Calculated properties

compound  symmetry  case  theory  remark  result
ordered FeS₀.₂₅Te₀.₇₅  Pmm2, #25  biaxial ε∥ = -1%, (100) plane  GGA-PBEsol  -  electronic density of states near the Fermi level (within about 0.2 eV) 0.720 states/eV per atom; spin polarization near EF -16.74 %; largest on-site spin moment 1.978 μ_B; strain energy per atom 0.756 meV atom⁻¹; average of the two in-plane principal stresses (tension taken as positive) -0.537 GPa
RuSi₂  Fm3̄m, #225  -  MS2  -  electronic density of states near the Fermi level (within about 0.2 eV) 0.738 states/eV per atom; mean Fermi speed 5.816 10⁵ m/s
dimolybdenum nitride  R3̄m, #166  uniaxial strain ε = +0.75% along [0001]  GGA-PBEsol  -  electronic density of states near the Fermi level (within about 0.2 eV) 0.562 states/eV per atom; mean Fermi speed 4.112 10⁵ m/s; strain energy per atom 0.682 meV atom⁻¹; σ (uniaxial, tension positive) 2.793 GPa
Nb₂CrSe₄  C2/m, #12  -  GGA-PBEsol  doubtful  electronic density of states near the Fermi level (within about 0.2 eV) 0.865 states/eV per atom
LuSnPBr  R3m  -1.5% uniaxial strain along [0001]  r²SCAN  -  electronic density of states near the Fermi level (within about 0.2 eV) 0.535 states/eV per atom; mean Fermi speed 2.616 10⁵ m/s
MgSnO₂  P6̄m2, #187  using the MgZnO₂ cell parameters  GGA-PBE  -  electronic density of states near the Fermi level (within about 0.2 eV) 0.178 states/eV per atom; mean Fermi speed 4.021 10⁵ m/s; elastic tensor component C11 222.8 GPa; elastic tensor component C12 474.4 GPa; elastic tensor component C13 145.2 GPa; elastic tensor component C33 501.8 GPa
Ni₃Ag  Cmmm, #65  -  LDA  -  electronic density of states near the Fermi level (within about 0.2 eV) 1.526 states/eV per atom; mean Fermi speed 2.105 10⁵ m/s; spin polarization near EF -69.84 %; largest on-site spin moment 0.516 μ_B
TiMoH  Cm, #8  -  PBE+D2  -  electronic density of states near the Fermi level (within about 0.2 eV) 0.748 states/eV per atom; mean Fermi speed 3.429 10⁵ m/s
ordered IrGe₀.₅Si₀.₅  Pmn2₁, #31  uniaxial strain ε = -2% along [100]  GGA-PBEsol  -  electronic density of states near the Fermi level (within about 0.2 eV) 0.430 states/eV per atom; strain energy per atom 1.030 meV atom⁻¹; σ (uniaxial, tension positive) -1.296 GPa
InBi  Immm  +1% uniaxial strain along [100]  r²SCAN  -  electronic density of states near the Fermi level (within about 0.2 eV) 0.397 states/eV per atom; mean Fermi speed 12.38 10⁵ m/s
GeCSi6  Pm  -  r²SCAN  -  electronic density of states near the Fermi level (within about 0.2 eV) 0.057 states/eV per atom
La₂AlRuSe₆  P4/mmm, #123  -  GGA-PBEsol  -  electronic density of states near the Fermi level (within about 0.2 eV) 0.532 states/eV per atom; spin polarization near EF -49.81 %
AgInSn  I4mm, #107  -  LDA (VWN)  doubtful  electronic density of states near the Fermi level (within about 0.2 eV) 0.466 states/eV per atom; mean Fermi speed 10.51 10⁵ m/s
TaZrRuN3  P-6  -  r²SCAN  -  electronic density of states near the Fermi level (within about 0.2 eV) 0.536 states/eV per atom
FeCo3PtNi3  P-4m2  -  TPSS  -  electronic density of states near the Fermi level (within about 0.2 eV) 1.043 states/eV per atom; spin polarization near EF -64.12 %; largest on-site spin moment 2.687 μ_B
Mg₂Al₅  I4/mmm, #139  uniaxial strain ε = +1.2% along [110]  WC  -  electronic density of states near the Fermi level (within about 0.2 eV) 0.386 states/eV per atom
SrTi₂HfO₆  R32, #155  -  GGA-PBEsol  -  electronic density of states near the Fermi level (within about 0.2 eV) 0.443 states/eV per atom; spin polarization near EF 30.07 %; largest on-site spin moment 0.457 μ_B
TaNb₃WC₅  R3m, #160  -  GGA-PBEsol  -  electronic density of states near the Fermi level (within about 0.2 eV) 0.363 states/eV per atom
dicobalt phosphide  Fm3̄m, #225  -  GGA-PBEsol  -  electronic density of states near the Fermi level (within about 0.2 eV) 0.509 states/eV per atom; mean Fermi speed 5.014 10⁵ m/s
NbW3S8  -  sheet, +2.4% uniaxial strain along a shortest lattice vector, other dimensions held  GFN1-xTB (tight binding)  -  electronic density of states near the Fermi level (within about 0.2 eV) 0.496 states/eV per atom; strain energy per atom 4.791 meV atom⁻¹; σ2D (uniaxial, tensile positive) 2.143 N/m
YZrFe4  F-43m  -  LDA  -  electronic density of states near the Fermi level (within about 0.2 eV) 0.960 states/eV per atom; spin polarization near EF 6.85 %; largest on-site spin moment 1.583 μ_B
B27 titanium monosilicide  -  +2% [010] uniaxial strain, lateral dimensions fixed  LDA  -  electronic density of states near the Fermi level (within about 0.2 eV) 0.287 states/eV per atom; strain energy per atom 4.328 meV atom⁻¹; σ (uniaxial, tension positive) 5.706 GPa
FeCoPt2  I-4m2  on the lattice of FeCoNi2  AM05  -  electronic density of states near the Fermi level (within about 0.2 eV) 1.169 states/eV per atom; mean Fermi speed 2.725 10⁵ m/s; spin polarization near EF 5.15 %; largest on-site spin moment 2.325 μ_B
ScBi₂FeO₆  R3, #146  20 GPa  WC  -  electronic density of states near the Fermi level (within about 0.2 eV) 0.414 states/eV per atom; spin polarization near EF -99.98 %; largest on-site spin moment 0.807 μ_B